1. unmodified aluminum (111), ordered monolayer of the carboxylic acid C8H8O2 (R-COOH → RCOO* + ½ H2, R = benzyl), areal density 3.63 nm⁻², 1-molecule supercell: r2SCAN+rVV10 on rev-vdW-DF2 geometries (remark: not checked against measurements) work function Φ of the uncoated substrate 4.17 eV
2. unmodified copper (110), ordered monolayer of the thiol C10H5F17S (R-SH → RS* + ½ H2, R = 1H,1H,2H,2H-perfluorodecyl), areal density 3.72 nm⁻², 2-molecule supercell: rev-vdW-DF2 (remark: not checked against measurements) work function Φ of the uncoated substrate 4.73 eV
3. unmodified iridium (111), ordered monolayer of the thiol C10H5F17S (R-SH → RS* + ½ H2, R = 1H,1H,2H,2H-perfluorodecyl), areal density 2.62 nm⁻², 1-molecule supercell: BEEF-vdW on rev-vdW-DF2 geometries (remark: not checked against measurements) work function Φ of the uncoated substrate 5.72 eV
4. unmodified nickel (111), ordered monolayer of the phosphonic acid C11H26NO3P (R-PO(OH)2 → RPO3H* + ½ H2, R = 11-aminoundecyl), areal density 4.81 nm⁻², 1-molecule supercell: optB88-vdW on rev-vdW-DF2 geometries (remark: not checked against measurements; noisy by about 0.05 eV) work function Φ of the uncoated substrate 5.39 eV